Relaxed structures from a DFT study of the etch step (*Ge)2(*SiH)Ge• + CH2F2(g) → (*Ge)2(*SiH)GeF + CH2F(g) (the dangling bond taking F from CH2F2) on Si0.5Ge0.5(100)-(2×1), with one H on each dimer atom

They can include metastable forms, forms that only their symmetry keeps from distorting, and reference structures, such as a clean host or a free molecule. Many lattices were held, and may come from another functional. Learned potentials proposed many of the starting structures, and made any amorphous part.

A slab (1 C, 2 F, 28 Ge, 25 H and 28 Si atoms, net moment 1 μB), relaxed in r2SCAN+rVV10 with the first 32 atoms held:
84
Lattice="11.0667 0 0 0 11.0667 0 0 0 27.5" pbc="T T F"
H 3.598 0.842 6.015
H 9.121 0.841 6.005
H 4.704 1.916 6.021
H 10.257 1.954 6.036
H 0.807 3.582 6.037
H 6.372 3.599 6.017
H 1.93 4.685 6.029
H 7.483 4.721 6.046
H 9.133 6.326 6.044
H 3.584 6.371 6
H 4.724 7.489 6.036
H 10.237 7.505 6.044
H 0.831 9.102 6.049
H 6.342 9.119 6.042
H 1.928 10.234 6.017
H 7.467 10.225 6.018
Ge 2.767 0 6.959
Ge 8.3 0 6.959
Si 0 2.767 6.959
Ge 5.533 2.767 6.959
Ge 2.767 5.533 6.959
Si 8.3 5.533 6.959
Si 0 8.3 6.959
Si 5.533 8.3 6.959
Si 1.383 1.383 8.343
Ge 6.917 1.383 8.343
Si 4.15 4.15 8.343
Ge 9.683 4.15 8.343
Si 1.383 6.917 8.343
Si 6.917 6.917 8.343
Ge 4.15 9.683 8.343
Ge 9.683 9.683 8.343
Si 2.722 2.809 9.672
Si 0.051 5.513 9.706
Ge 5.534 5.533 9.727
Ge 2.755 8.28 9.746
Si 8.256 8.3 9.688
Si 5.547 11.049 9.718
Ge 11.065 0.046 9.764
Ge 8.336 2.74 9.794
Ge 4.113 1.386 10.991
Ge 9.661 6.896 10.995
Si 1.363 4.123 11.134
Si 6.938 4.163 11.071
Si 1.397 9.705 11.064
Si 9.719 1.398 11.24
Ge 4.161 6.919 11.23
Ge 6.905 9.667 11.17
Ge 5.537 2.781 12.377
Si 8.27 5.541 12.379
Ge 11.053 8.324 12.368
Si 2.763 11.059 12.367
Si 0.042 2.76 12.59
Ge 2.722 5.486 12.616
Si 5.538 8.309 12.649
Ge 8.342 11.056 12.642
Si 1.461 1.289 13.842
Si 4.08 9.775 13.84
Ge 6.837 1.431 13.946
Ge 9.634 4.223 13.873
Si 6.983 6.845 13.857
Ge 1.283 6.98 13.934
Si 9.784 9.608 13.922
Ge 4.22 4.081 13.954
Si 4.996 0.447 15.113
Si 6.052 5.091 15.119
Si 10.527 6.044 15.149
Ge 8.802 7.781 15.132
Ge 2.265 8.871 15.129
Si 0.509 10.59 15.081
Ge 3.271 2.178 15.159
Ge 7.769 3.324 15.192
H 5.347 0.026 16.501
H 5.698 5.506 16.508
H 10.872 5.65 16.546
H 0.163 10.982 16.479
H 2.876 2.528 16.606
H 8.378 8.16 16.571
H 2.668 8.532 16.583
F 9.736 2.12 17.952
F 0.866 2.229 18.114
C 10.795 1.873 18.771
H 10.833 0.801 18.983
H 10.7 2.497 19.665

A slab (1 C, 2 F, 28 Ge, 25 H and 28 Si atoms, net moment 1 μB), relaxed in r2SCAN+rVV10 with the first 32 atoms held:
84
Lattice="11.0667 0 0 0 11.0667 0 0 0 27.5" pbc="T T F"
H 3.598 0.842 6.015
H 9.121 0.841 6.005
H 4.704 1.916 6.021
H 10.257 1.954 6.036
H 0.807 3.582 6.037
H 6.372 3.599 6.017
H 1.93 4.685 6.029
H 7.483 4.721 6.046
H 9.133 6.326 6.044
H 3.584 6.371 6
H 4.724 7.489 6.036
H 10.237 7.505 6.044
H 0.831 9.102 6.049
H 6.342 9.119 6.042
H 1.928 10.234 6.017
H 7.467 10.225 6.018
Ge 2.767 0 6.959
Ge 8.3 0 6.959
Si 0 2.767 6.959
Ge 5.533 2.767 6.959
Ge 2.767 5.533 6.959
Si 8.3 5.533 6.959
Si 0 8.3 6.959
Si 5.533 8.3 6.959
Si 1.383 1.383 8.343
Ge 6.917 1.383 8.343
Si 4.15 4.15 8.343
Ge 9.683 4.15 8.343
Si 1.383 6.917 8.343
Si 6.917 6.917 8.343
Ge 4.15 9.683 8.343
Ge 9.683 9.683 8.343
Si 2.725 2.807 9.673
Si 0.053 5.511 9.705
Ge 5.532 5.534 9.727
Ge 2.753 8.28 9.746
Si 8.256 8.299 9.686
Si 5.55 11.048 9.717
Ge 11.065 0.046 9.765
Ge 8.334 2.742 9.793
Ge 4.116 1.385 10.992
Ge 9.665 6.899 10.99
Si 1.367 4.122 11.133
Si 6.934 4.165 11.07
Si 1.398 9.705 11.065
Si 9.72 1.403 11.239
Ge 4.158 6.919 11.232
Ge 6.906 9.663 11.168
Ge 5.534 2.777 12.38
Si 8.274 5.546 12.369
Ge 11.051 8.326 12.371
Si 2.765 11.059 12.37
Si 0.049 2.76 12.589
Ge 2.718 5.486 12.622
Si 5.534 8.311 12.648
Ge 8.347 11.05 12.634
Si 1.46 1.284 13.843
Si 6.983 6.849 13.85
Si 4.078 9.773 13.845
Ge 6.82 1.4 13.94
Ge 9.656 4.246 13.858
Ge 1.28 6.982 13.937
Si 9.783 9.611 13.924
Ge 4.21 4.073 13.965
Si 4.986 0.441 15.132
Ge 7.747 3.341 15.094
Si 6.036 5.107 15.121
Ge 8.791 7.791 15.134
Ge 2.261 8.872 15.133
Si 0.507 10.591 15.086
Ge 3.258 2.169 15.176
Si 10.517 6.061 15.156
F 0.032 2.821 16.328
H 5.349 0.018 16.514
H 5.737 5.484 16.532
H 0.168 10.981 16.484
H 2.846 2.502 16.625
H 10.859 5.679 16.555
H 8.358 8.166 16.568
H 2.666 8.53 16.585
F 8.172 2.97 16.777
C 11.032 2.745 17.674
H 10.445 1.911 18.037
H 0.034 3.704 18.171

A slab (1 C, 2 F, 28 Ge, 25 H and 28 Si atoms, net moment 1 μB), relaxed in r2SCAN+rVV10 with the first 32 atoms held:
84
Lattice="11.0667 0 0 0 11.0667 0 0 0 27.5" pbc="T T F"
H 3.598 0.842 6.015
H 9.121 0.841 6.005
H 4.704 1.916 6.021
H 10.257 1.954 6.036
H 0.807 3.582 6.037
H 6.372 3.599 6.017
H 1.93 4.685 6.029
H 7.483 4.721 6.046
H 9.133 6.326 6.044
H 3.584 6.371 6
H 4.724 7.489 6.036
H 10.237 7.505 6.044
H 0.831 9.102 6.049
H 6.342 9.119 6.042
H 1.928 10.234 6.017
H 7.467 10.225 6.018
Ge 2.767 0 6.959
Ge 8.3 0 6.959
Si 0 2.767 6.959
Ge 5.533 2.767 6.959
Ge 2.767 5.533 6.959
Si 8.3 5.533 6.959
Si 0 8.3 6.959
Si 5.533 8.3 6.959
Si 1.383 1.383 8.343
Ge 6.917 1.383 8.343
Si 4.15 4.15 8.343
Ge 9.683 4.15 8.343
Si 1.383 6.917 8.343
Si 6.917 6.917 8.343
Ge 4.15 9.683 8.343
Ge 9.683 9.683 8.343
Si 2.723 2.808 9.673
Si 0.053 5.51 9.705
Ge 5.533 5.534 9.726
Ge 2.754 8.28 9.745
Si 8.256 8.299 9.688
Si 5.549 11.047 9.718
Ge 11.064 0.047 9.763
Ge 8.333 2.741 9.792
Ge 4.113 1.382 10.991
Ge 9.666 6.897 10.991
Si 1.366 4.123 11.135
Si 6.936 4.165 11.07
Si 1.396 9.705 11.061
Si 9.716 1.399 11.237
Ge 4.161 6.92 11.23
Ge 6.905 9.664 11.172
Ge 5.529 2.787 12.378
Si 8.267 5.548 12.371
Ge 11.053 8.326 12.366
Si 2.764 11.054 12.366
Si 0.04 2.76 12.585
Ge 2.722 5.488 12.618
Ge 8.343 11.054 12.641
Si 5.536 8.309 12.651
Si 1.456 1.283 13.834
Si 4.078 9.774 13.844
Ge 6.828 1.425 13.941
Ge 9.633 4.232 13.859
Si 6.982 6.847 13.858
Ge 1.282 6.983 13.931
Si 9.781 9.605 13.922
Ge 4.213 4.081 13.965
Si 4.988 0.449 15.121
Si 6.052 5.092 15.121
Si 10.524 6.05 15.144
Ge 8.797 7.783 15.137
Ge 2.268 8.866 15.133
Si 0.512 10.581 15.077
Ge 3.254 2.176 15.165
Ge 7.76 3.327 15.168
H 5.345 0.031 16.507
H 11.009 2.899 16.489
H 5.709 5.501 16.514
H 10.877 5.653 16.536
H 0.175 10.969 16.477
H 2.824 2.515 16.609
H 8.372 8.157 16.574
H 2.665 8.53 16.588
H 9.806 1.767 17.275
C 10.565 2.54 17.426
F 9.996 3.593 18.073
F 0.489 2.043 18.215

A slab (1 C, 2 F, 28 Ge, 25 H and 28 Si atoms, net moment 1 μB), relaxed in r2SCAN+rVV10 with the first 32 atoms held:
84
Lattice="11.0667 0 0 0 11.0667 0 0 0 27.5" pbc="T T F"
H 3.598 0.842 6.015
H 9.121 0.841 6.005
H 4.704 1.916 6.021
H 10.257 1.954 6.036
H 0.807 3.582 6.037
H 6.372 3.599 6.017
H 1.93 4.685 6.029
H 7.483 4.721 6.046
H 9.133 6.326 6.044
H 3.584 6.371 6
H 4.724 7.489 6.036
H 10.237 7.505 6.044
H 0.831 9.102 6.049
H 6.342 9.119 6.042
H 1.928 10.234 6.017
H 7.467 10.225 6.018
Ge 2.767 0 6.959
Ge 8.3 0 6.959
Si 0 2.767 6.959
Ge 5.533 2.767 6.959
Ge 2.767 5.533 6.959
Si 8.3 5.533 6.959
Si 0 8.3 6.959
Si 5.533 8.3 6.959
Si 1.383 1.383 8.343
Ge 6.917 1.383 8.343
Si 4.15 4.15 8.343
Ge 9.683 4.15 8.343
Si 1.383 6.917 8.343
Si 6.917 6.917 8.343
Ge 4.15 9.683 8.343
Ge 9.683 9.683 8.343
Si 2.724 2.809 9.673
Si 0.053 5.512 9.705
Ge 5.532 5.534 9.726
Ge 2.754 8.28 9.746
Si 8.256 8.3 9.689
Si 5.551 11.047 9.718
Ge 11.064 0.046 9.763
Ge 8.334 2.74 9.792
Ge 4.114 1.382 10.99
Ge 9.666 6.898 10.994
Si 1.367 4.125 11.135
Si 6.935 4.164 11.069
Si 1.395 9.703 11.062
Si 9.717 1.398 11.237
Ge 4.16 6.92 11.231
Ge 6.905 9.664 11.174
Ge 5.528 2.788 12.379
Si 8.267 5.547 12.37
Ge 11.053 8.326 12.372
Si 2.764 11.055 12.363
Si 0.042 2.76 12.582
Ge 2.722 5.491 12.622
Ge 8.344 11.054 12.644
Si 5.536 8.308 12.652
Si 1.457 1.283 13.829
Si 4.076 9.773 13.841
Ge 6.83 1.431 13.942
Ge 9.639 4.232 13.856
Si 6.984 6.847 13.857
Ge 1.283 6.985 13.939
Si 9.783 9.607 13.928
Ge 4.215 4.083 13.968
Si 4.986 0.45 15.114
Si 6.056 5.093 15.124
Si 10.522 6.047 15.146
Ge 8.796 7.782 15.14
Ge 2.264 8.875 15.136
Si 0.51 10.594 15.085
Ge 3.252 2.176 15.162
Ge 7.775 3.33 15.173
H 5.339 0.025 16.5
H 5.715 5.508 16.515
H 10.861 5.638 16.539
H 0.17 11.009 16.476
H 2.819 2.511 16.607
H 8.37 8.155 16.576
H 2.671 8.538 16.588
H 8.527 11.05 16.575
H 7.454 1.104 17.544
C 8.218 0.322 17.572
F 9.31 0.797 18.229
F 7.735 10.321 18.264

A slab (1 C, 2 F, 28 Ge, 25 H and 28 Si atoms, net moment 1 μB), relaxed in r2SCAN+rVV10 with the first 32 atoms held:
84
Lattice="11.0667 0 0 0 11.0667 0 0 0 27.5" pbc="T T F"
H 3.598 0.842 6.015
H 9.121 0.841 6.005
H 4.704 1.916 6.021
H 10.257 1.954 6.036
H 0.807 3.582 6.037
H 6.372 3.599 6.016
H 1.93 4.685 6.029
H 7.483 4.721 6.046
H 9.133 6.326 6.044
H 3.584 6.371 6
H 4.724 7.489 6.036
H 10.237 7.505 6.044
H 0.831 9.102 6.049
H 6.342 9.119 6.042
H 1.928 10.234 6.016
H 7.467 10.225 6.018
Ge 2.767 0 6.959
Ge 8.3 0 6.959
Si 0 2.767 6.959
Ge 5.533 2.767 6.959
Ge 2.767 5.533 6.959
Si 8.3 5.533 6.959
Si 0 8.3 6.959
Si 5.533 8.3 6.959
Si 1.383 1.383 8.343
Ge 6.917 1.383 8.343
Si 4.15 4.15 8.343
Ge 9.683 4.15 8.343
Si 1.383 6.917 8.343
Si 6.917 6.917 8.343
Ge 4.15 9.683 8.343
Ge 9.683 9.683 8.343
Si 2.726 2.808 9.674
Si 0.055 5.511 9.705
Ge 5.532 5.535 9.726
Ge 2.754 8.279 9.746
Si 8.256 8.3 9.69
Si 5.55 11.048 9.718
Ge 11.065 0.045 9.763
Ge 8.333 2.74 9.792
Ge 4.114 1.382 10.993
Ge 9.669 6.9 10.991
Si 1.371 4.126 11.134
Si 6.934 4.164 11.068
Si 1.397 9.704 11.062
Si 9.717 1.398 11.236
Ge 4.161 6.92 11.231
Ge 6.904 9.664 11.174
Ge 5.528 2.788 12.382
Si 8.267 5.549 12.364
Ge 11.054 8.328 12.372
Si 2.765 11.053 12.366
Si 0.048 2.758 12.577
Ge 2.726 5.491 12.625
Ge 8.343 11.055 12.644
Si 5.533 8.31 12.653
Si 1.46 1.285 13.831
Ge 9.645 4.233 13.843
Si 4.08 9.778 13.848
Ge 6.829 1.427 13.945
Si 6.984 6.846 13.853
Ge 1.29 6.991 13.939
Si 9.783 9.609 13.927
Ge 4.214 4.078 13.976
Si 4.993 0.449 15.129
Si 6.065 5.086 15.118
Si 10.526 6.047 15.135
Ge 8.799 7.78 15.133
Ge 2.264 8.882 15.142
Si 0.504 10.598 15.085
Ge 3.254 2.17 15.173
Ge 7.788 3.324 15.157
H 5.355 0.016 16.508
H 5.733 5.509 16.511
H 10.862 5.637 16.529
H 0.155 11.017 16.474
H 2.812 2.507 16.612
H 8.371 8.145 16.573
H 2.667 8.54 16.595
F 5.581 2.713 17.744
H 7.532 2.803 18.19
C 6.567 3.109 18.606
H 6.477 4.188 18.76
F 6.368 2.471 19.789

A slab (1 C, 2 F, 28 Ge, 25 H and 28 Si atoms, net moment 1 μB), relaxed in r2SCAN+rVV10 with the first 32 atoms held:
84
Lattice="11.0667 0 0 0 11.0667 0 0 0 27.5" pbc="T T F"
H 3.598 0.842 6.015
H 9.121 0.841 6.005
H 4.704 1.916 6.021
H 10.257 1.954 6.036
H 0.807 3.582 6.037
H 6.372 3.599 6.017
H 1.93 4.685 6.029
H 7.483 4.721 6.046
H 9.133 6.326 6.044
H 3.584 6.371 6
H 4.724 7.489 6.036
H 10.237 7.505 6.044
H 0.831 9.102 6.049
H 6.342 9.119 6.042
H 1.928 10.234 6.017
H 7.467 10.225 6.018
Ge 2.767 0 6.959
Ge 8.3 0 6.959
Si 0 2.767 6.959
Ge 5.533 2.767 6.959
Ge 2.767 5.533 6.959
Si 8.3 5.533 6.959
Si 0 8.3 6.959
Si 5.533 8.3 6.959
Si 1.383 1.383 8.343
Ge 6.917 1.383 8.343
Si 4.15 4.15 8.343
Ge 9.683 4.15 8.343
Si 1.383 6.917 8.343
Si 6.917 6.917 8.343
Ge 4.15 9.683 8.343
Ge 9.683 9.683 8.343
Si 2.724 2.808 9.674
Si 0.053 5.511 9.705
Ge 5.532 5.534 9.726
Ge 2.754 8.28 9.745
Si 8.257 8.3 9.688
Si 5.55 11.047 9.718
Ge 11.065 0.047 9.763
Ge 8.334 2.741 9.792
Ge 4.114 1.382 10.992
Ge 9.665 6.898 10.991
Si 1.365 4.122 11.135
Si 6.936 4.165 11.068
Si 1.397 9.705 11.062
Si 9.72 1.401 11.237
Ge 4.159 6.919 11.23
Ge 6.906 9.665 11.172
Ge 5.532 2.786 12.378
Si 8.268 5.547 12.37
Ge 11.052 8.326 12.368
Si 2.762 11.056 12.367
Si 0.041 2.763 12.59
Ge 2.72 5.488 12.618
Si 5.535 8.309 12.648
Ge 8.345 11.057 12.64
Si 1.456 1.284 13.839
Si 4.08 9.773 13.84
Ge 6.836 1.43 13.944
Ge 9.629 4.231 13.859
Si 6.981 6.847 13.853
Ge 1.281 6.981 13.935
Si 9.782 9.609 13.922
Ge 4.216 4.083 13.964
Si 4.998 0.445 15.114
Si 6.055 5.091 15.12
Si 10.516 6.049 15.14
Ge 8.795 7.787 15.13
Ge 2.267 8.869 15.129
Si 0.511 10.585 15.081
Ge 3.265 2.168 15.156
Ge 7.771 3.326 15.182
F 11.032 2.771 16.41
H 5.35 0.025 16.502
H 5.708 5.506 16.511
H 10.853 5.664 16.542
H 0.17 10.968 16.482
H 2.859 2.504 16.611
H 8.368 8.163 16.568
H 2.67 8.531 16.584
C 10.988 2.553 17.76
H 0.736 1.874 18.025
F 9.801 1.958 18.049
H 11.034 3.522 18.265
